Calculated properties

With rev-vdW-DF2, we obtain for Al(N,N'-diisopropylacetamidinate)(CH3)2 adsorbed on Al-terminated NiAl(100) (iPr-amd: N,N'-diisopropylacetamidinate) (remark: this method missed its lab check on binding energies; some starts fell apart, so it may be short-lived) a harmonic ΔG_ads at 200 °C, 10 Pa of -0.52 eV, a harmonic ΔG_ads at 300 °C, 10 Pa of -0.16 eV and a harmonic ΔG_ads at 400 °C, 10 Pa of 0.20 eV.
With r²SCAN+rVV10//rev-vdW-DF2, we obtain for Al(N(CH3)2)2Cp adsorbed on Al/Cu-terminated η2-CuAl(001) (axes b < c < a) (remark: the same calculation in rev-vdW-DF2 missed its lab check on binding energies; an adsorbate's ring lies on the surface, and has nearly left its metal) a harmonic ΔG_ads at 200 °C, 10 Pa of -1.58 eV, a harmonic ΔG_ads at 300 °C, 10 Pa of -1.21 eV and a harmonic ΔG_ads at 400 °C, 10 Pa of -0.85 eV.
With rev-vdW-DF2, we obtain for NiI2* on Al-terminated Ni2Al3(10-11) (remark: this method missed its lab check on binding energies) a harmonic ΔG_ads at 200 °C, 10 Pa of -4.24 eV, a harmonic ΔG_ads at 300 °C, 10 Pa of -3.96 eV and a harmonic ΔG_ads at 400 °C, 10 Pa of -3.69 eV.